Simulation summary

hybrid DFT (HSE06) run on Zr4CrN5 [R-3m] finished: net moment = 0.25 μB per atom
DFT (PBEsol) run on PbCdSnS3 [Imm2, No. 44] finished: energy of formation = -0.50 eV per atom
DD-r²SCANH run on Ga4AlP5 [I-4m2], at 4.5 GPa finished: calculated band gap = 2.26 eV
DFT (PBEsol) run on KTaO3 [Pm-3m], +0.5% biaxial strain in the (110) plane finished: mean electron mass = 0.39 electron masses [experiment: unstrained KTaO3 (perovskite, Pm-3m): electron mass 0.69 m_e]